DFT results

U3Ni4Si4 (space group Immm), (011) surface, ending in half a plane of U over Ni and Si
functional: r²SCAN
specific surface energy: 1.80 J m-2

PtP2O7 (space group P21/c), (001) surface, ending in half a plane of O over O, P, PO2, half a plane of O and O
functional: r²SCAN
specific surface energy: 1.45 J m-2

Ba2SnTe2S2 (space group P21/m), (100) facet, Te-terminated, with Te and Sn beneath
functional: r2SCAN+rVV10
specific surface energy: 0.47 J m-2

hexagonal Ge2Sb2Te5 (space group P-3m1), (0001) surface, ending in Te over Sb
functional: r2SCAN+rVV10
specific surface energy: 0.16 J m-2

magnesium zinc oxide (Mg3ZnO4) (space group Cm), (010) facet, Mg3ZnO4-terminated, with Mg3ZnO4 beneath
functional: r²SCAN
specific surface energy: 1.45 J m-2

silver gallium sulfide (AgGaS2) (space group Pna21), (010) facet, S-terminated, with AgGa beneath
functional: r²SCAN
specific surface energy: 0.43 J m-2

Ba3Al2Ge2 (space group Immm), (001) surface, ending in Ba over Ge
functional: r²SCAN
specific surface energy: 0.32 J m-2

LaNiPN (space group P4/nmm), (001) facet, N-terminated, with La beneath
functional: r²SCAN
specific surface energy: 0.95 J m-2

ZnVO3 (space group Cmcm), (010) surface, ending in O over ZnV
functional: r2SCAN+U
specific surface energy: 0.81 J m-2

BiSc2IrO8 (space group Cmmm), (100) surface, ending in O over O
functional: r²SCAN
specific surface energy: 1.32 J m-2

intermetallic Mn5Ir (space group Cmmm), (010) facet, terminated by 2 Mn, with MnIr beneath
functional: r²SCAN
specific surface energy: 1.70 J m-2

Bi3SeS3 (space group P21/m), (100) facet, Bi-terminated, with 2 S beneath
functional: r2SCAN+rVV10
specific surface energy: 0.19 J m-2

titanium molybdenum carbide (Ti2MoC3) (space group Pnma), (100) facet, terminated by MoC (out of Ti2MoC3), with Ti2C2 (out of Ti2MoC3), Ti2MoC3 and Ti2MoC3 beneath
functional: r²SCAN
specific surface energy: 2.03 J m-2

scandium iron carbide (Sc3FeC4) (space group Immm), (001) facet, Sc-terminated, with 2 C beneath
functional: r²SCAN
specific surface energy: 1.91 J m-2

intermetallic Na2In (space group C2221), (110) facet, Na-terminated, with Na and Na beneath
functional: r²SCAN
specific surface energy: 0.34 J m-2

GdScO3 (space group P63/mmc), (11-20) surface, ending in GdScO3 over GdScO3
functional: r²SCAN
specific surface energy: 1.32 J m-2

InSbSe2 (space group R-3m), (0001) facet, terminated by a half-occupied layer of In, with Se beneath
functional: r2SCAN+rVV10
specific surface energy: 0.34 J m-2

CaIn (space group Pm-3m), (100) surface, ending in half a plane of Ca over In
functional: r²SCAN
specific surface energy: 1.01 J m-2

InVO4-V, (11-1) facet, terminated by 2 O, with O beneath
functional: r²SCAN
specific surface energy: 0.81 J m-2

ZrBi (space group Cmcm), (001) surface, ending in Bi over Zr
functional: r²SCAN
specific surface energy: 1.02 J m-2

SrCo4O8 (space group C2/m), (001) surface, ending in half a plane of Sr over 4 O
functional: r2SCAN+U
specific surface energy: 0.88 J m-2

Cu2HgSiSeS3 (space group Cm), (010) surface, ending in Cu over S
functional: r²SCAN
specific surface energy: 0.49 J m-2

V2SiO5 (space group Fddd), (001) surface, ending in half a plane of V over 2 O
functional: r2SCAN+U
specific surface energy: 1.42 J m-2

intermetallic Co4Ir5 (space group Immm), (010) facet, Co2Ir-terminated, with 3 Ir beneath
functional: r²SCAN
specific surface energy: 2.38 J m-2